* Mg/Ti co-substituted wurtzite GaN with cation-site fractions of 12.5% Mg and 12.5% Ti, stress-free, one quasi-random Ga36Mg6Ti6N48 cell, single domain: r2SCAN+rVV10 (remark: not checked against measurements) piezoelectric coefficient e33 1.11 C/m2, piezoelectric coefficient e31 -0.44 C/m2, piezoelectric coefficient e15 -0.24 C/m2, effective piezoelectric stress coefficient e31,f of a clamped film -0.83 C/m2
* gas-phase dissociation As(OMe)3⁻ → As(OMe)2⁻ + OCH3: ωB97M-V//ωB97X-D3(BJ) (remark: not checked against measurements; the ion is at best metastable) D(0 K) 2.02 eV
* alpha-tellurium dioxide in P41212, tetragonal, nitrogen replacing oxygen: r2SCAN (remark: this charge state isn't settled) local magnetic moment on the N atom in charge state +2, within its PAW sphere 0.44 μB
* hydroxylated monoclinic HfO2(001) (bridging OH density 7.6 nm⁻²), band of the O-H stretch of hydrogen-bonded OH bonded to two Hf (2 modes per cell) at the reacting site before the step O-H* + SiMe3(NMe2) → O-SiMe3* + HNMe2, 1.1 nm² cell: r2SCAN+rVV10 (remark: such values missed their lab check in r2SCAN+rVV10; rough for a hydrogen-bonded group) anharmonicity-corrected wavenumber (Morse model) 3211 cm⁻¹
* layered hexagonal GaN, held flat, with Ti substituted on 18.8% of cation sites and 6.25% of cation sites left vacant for charge compensation, stress-free, one quasi-random Ga36Ti9N48 cell: LDA (remark: not checked against measurements) a 3.315 angstrom, cell length c 4.507 angstrom
* Si-rich a-SiN:H with 13 at.% H (Si52N56H16 model), reaction Si-N + HF → Si-F + H-N of one molecule with one Si-N bond, at one 1.75 Å bond picked for a low transition state, with the attacked Si bonded to 3 N and 1 Si, and the leaving N to 3 Si at angles of 113° and 116° to the bond: transition-state theory on r2SCAN+rVV10 (remark: not checked against measurements; the glass is a bond-switching model; may be several orders of magnitude too high; rough, as the saddle's unstable mode wasn't resolved; the attacked bond doesn't fully break; no tunnelling or back reaction) lg k at 25 °C (rate constant k in s⁻¹, reactant molecule already beside the bond) 6.2, log10(r/s⁻¹) for the per-bond rate r at 25 °C and an equilibrium gas pressure of 1 bar 6.2
* Ir in Fm-3m, free-standing 1.24 nm diameter [110] nanowire, 23 atoms per repeat: RPBE on rescaled r2SCAN geometries (remark: functionals differ widely on its moments; its moments gain little, and may vanish with more k-points) density of states at the Fermi level 1.49 states/(eV atom)
* gas-phase dissociation CoMe(CO)4⁻ (rearranged) → Co(CO)4 + CH3⁻: ωB97M-V//ωB97X-D3(BJ) (remark: not checked against measurements; the double hybrid and the other functionals disagree) D(0 K) 2.51 eV
* dissociative electron attachment to gas-phase RhH(PF3)2 yielding H⁻ and Rh(PF3)2: r2SCAN-D4//ωB97X-D3(BJ) (remark: not checked against measurements) minimum energy thermochemically required for the reaction at 0 K 2.08 eV
* H/Si(100), coverage 1.7 H nm⁻², adsorbed on the clean p(2×2) buckled-dimer reconstruction, 1.18 nm² cell: r2SCAN+rVV10 (remark: this method missed its lab check on level shifts) highest occupied energy level of the slab with respect to vacuum -5.28 eV, lowest empty electronic level of the slab, measured from vacuum -4.70 eV
* ruthenium (Ru) in P63/mmc, hexagonal, Ru-site Al at an ⟨a⟩ edge dislocation of the prismatic slip system, Burgers vector 1/3⟨11-20⟩, line along [0001], glide plane (1-100), one defect per 8.5 Å of line: PBEsol d_NN(Al) in the bulk 2.65 angstrom, q_Löwdin(Al), bulk -0.51 e
* sapphire (alumina), defect pair of an aluminum vacancy defect and hydrogen at an interstitial site, charge 0, spin 1, about C1 symmetry, nucleus: Al with 6 O at 1.83 to 1.96 Å, 1.87 Å from the atom with the most spin: r2SCAN on HSE06 geometries (remark: the ground state is unsure) ²⁷Al quadrupolar coupling constant -1.91 MHz, Voronoi atomic spin population ρ -0.007 electrons